Computed values

a-GaZnO (Ga:Zn = 2:1), Ga atom (bonded to 4 O at 1.80 to 1.89 Å), defect-free, melt-quenched sample 6 | DFT-r2SCAN (remark: such values missed their lab check; a learned potential made the glass) | NQCC C_Q for Ga-71 22.3 MHz | quadrupolar asymmetry parameter ηQ 0.68
amorphous In-Ga-Zn oxide (In:Ga:Zn = 1:4:1), Ga atom (neighbours O at 1.83, 1.90, 1.94, 1.99 and 2.05 Å; nearest metal Ga at 2.89 Å; 2.41 Å from the defect) at interstitial H (charge +1; as a hydroxyl; nearest metals Ga at 2.4 Å, Ga at 2.4 Å, Ga at 2.8 Å, Zn at 3.0 Å and Ga at 3.1 Å) | DFT-r2SCAN (remark: such values missed their lab check; a learned potential made the glass) | NQCC C_Q for Ga-71 21.7 MHz | quadrupolar asymmetry parameter ηQ 0.59
In-Ga-Zn oxide (amorphous, 3:2:1 metal atomic ratio), Ga atom (bonded to 4 O at 1.83 to 1.88 Å) (the higher in coupling of 2 such), defect-free, melt-quenched sample 3 | HSE06 on r2SCAN geometries (remark: such values missed their lab check; a learned potential made the glass; the sign means little, as η is near 1) | NQCC C_Q for Ga-71 -19.1 MHz
In-Ga-Zn oxide (amorphous, 2:3:1 metal atomic ratio), Ga atom (bonded to 4 O; 3.93 Å from the defect) at an O vacancy with one H 6.0 Å away (charge -1; as H on metal; the missing O was bonded to 1 In and 2 Ga; the metals nearest to the vacant site are In at 2.0 Å, Zn at 2.3 Å, Ga at 2.5 Å, Ga at 3.0 Å and In at 3.1 Å) | HSE06 on r2SCAN geometries (remark: such values missed their lab check; a learned potential made the glass; it may ionize in a larger cell; metals trap two of the electrons, and in HSE06 such forms are almost never as stable as charge +1) | NQCC C_Q for Ga-71 12.9 MHz
a-InGaO (In:Ga = 1:5), Ga atom (neighbours O at 1.79, 1.85, 1.86 and 1.96 Å; nearest metal Ga at 2.90 Å; 1.8 Å from the defect) at an O vacancy (charge +2; the missing O was bonded to 3 Ga; nearest metals Ga at 1.8 Å, Ga at 2.0 Å, Ga at 2.3 Å, Ga at 2.5 Å and Ga at 3.2 Å) | LAK on r2SCAN geometries (remark: such values missed their lab check; a learned potential made the glass; includes a lasting rearrangement of the glass) | NQCC C_Q for Ga-71 -24.5 MHz | quadrupolar asymmetry parameter ηQ 0.62
Ga₂O₃ with an amorphous structure, Ga atom (bonded to 5 O at 1.82 to 2.20 Å), defect-free, melt-quenched sample 8 | HSE06 on r2SCAN geometries (remark: such values missed their lab check; a learned potential made the glass) | NQCC C_Q for Ga-71 -27.2 MHz
a-GaZnO (Ga:Zn = 5:1), Ga atom (bonded to 4 O; 3.52 Å from the defect) at an O vacancy holding one H (charge +1; as H on metal; the missing O was bonded to 2 Ga and 1 Zn; nearest metals Ga at 2.0 Å, Ga at 2.0 Å, Zn at 2.6 Å, Ga at 3.1 Å and Ga at 3.3 Å) | DFT-r2SCAN (remark: such values missed their lab check; a learned potential made the glass; the sign means little, as η is near 1) | NQCC C_Q for Ga-71 -9.6 MHz | quadrupolar asymmetry parameter ηQ 0.96
amorphous In-Ga oxide (In:Ga = 1:2), Ga atom (bonded to 5 O; 3.61 Å from the defect) at an O vacancy holding two H (charge 0; as two H on metals; the missing O was bonded to 2 In and 1 Ga; nearest metals Ga at 1.9 Å, Ga at 2.7 Å, In at 2.9 Å, Ga at 3.2 Å and In at 3.3 Å) | HSE06 on r2SCAN geometries (remark: such values missed their lab check; a learned potential made the glass) | NQCC C_Q for Ga-71 23.7 MHz
a-InGaO (In:Ga = 1:1), Ga atom (bonded to 4 O; 2.77 Å from the defect) at an O vacancy holding one H (charge +1; as H on metal; the missing O was bonded to 1 In and 2 Ga; nearest metals Ga at 1.9 Å, In at 2.2 Å, Ga at 2.4 Å, Ga at 2.9 Å and Ga at 3.5 Å) | LAK on r2SCAN geometries (remark: such values missed their lab check; a learned potential made the glass) | NQCC C_Q for Ga-71 -6.7 MHz
amorphous InGaZnO4 of low density (5.24 g/cm³), Ga atom (bonded to 4 O; 3.74 Å from the defect) at interstitial H (charge -1; as a hydroxyl; nearest metals Zn at 2.6 Å, In at 2.7 Å, Ga at 3.4 Å, Ga at 3.5 Å and Zn at 3.6 Å) | HSE06 on r2SCAN geometries (remark: such values missed their lab check; a learned potential made the glass; metals trap two of the electrons, and in HSE06 such forms are almost never as stable as charge +1; includes a lasting rearrangement of the glass; the sign means little, as η is near 1) | NQCC C_Q for Ga-71 14.9 MHz
In-Ga-Zn oxide (amorphous, 1:1:2 metal atomic ratio), Ga atom (neighbours O at 1.82, 1.85 and 1.87 Å; H at 1.65 Å; nearest metal Ga at 3.00 Å; 1.65 Å from the defect) at an O vacancy holding two H (charge +2; as one H on metal and a hydroxyl; the missing O was bonded to 1 Ga and 2 Zn; nearest metals Ga at 1.9 Å, Zn at 2.0 Å, Zn at 2.5 Å, Ga at 3.3 Å and Zn at 3.4 Å) | HSE06 on r2SCAN geometries (remark: such values missed their lab check; a learned potential made the glass) | NQCC C_Q for Ga-71 -9.7 MHz | quadrupolar asymmetry parameter ηQ 0.40
In-Ga-Zn oxide (amorphous, 1:2:1 metal atomic ratio), Ga atom (neighbours O at 1.83, 1.84 and 1.84 Å; H at 1.60 Å; nearest metal Zn at 2.93 Å; 1.6 Å from the defect) at an O vacancy holding two H (charge 0; as two H on metals; the missing O was bonded to 2 Ga and 1 Zn; nearest metals Zn at 1.7 Å, Ga at 1.9 Å, Ga at 2.1 Å, Ga at 3.1 Å and Zn at 3.3 Å) | DFT-r2SCAN (remark: such values missed their lab check; a learned potential made the glass) | NQCC C_Q for Ga-71 22.1 MHz | quadrupolar asymmetry parameter ηQ 0.03
In-Ga-Zn oxide (amorphous, 3:1:1 metal atomic ratio), Ga atom (bonded to 5 O; to 4 O without the defect; 2.74 Å from the defect) at interstitial H (charge -1; as a hydroxyl; nearest metals Ga at 2.5 Å, In at 2.7 Å, Ga at 2.7 Å, In at 2.9 Å and Ga at 3.1 Å) | HSE06 on r2SCAN geometries (remark: such values missed their lab check; a learned potential made the glass; it may ionize in a larger cell; metals trap two of the electrons, and in HSE06 such forms are almost never as stable as charge +1; includes a lasting rearrangement of the glass) | NQCC C_Q for Ga-71 19.9 MHz
a-GaZnO (Ga:Zn = 1:1), Ga atom (bonded to 4 O at 1.81 to 1.93 Å), defect-free, melt-quenched sample 8 | DFT-r2SCAN (remark: such values missed their lab check; a learned potential made the glass; the sign means little, as η is near 1) | NQCC C_Q for Ga-71 12.6 MHz | quadrupolar asymmetry parameter ηQ 0.94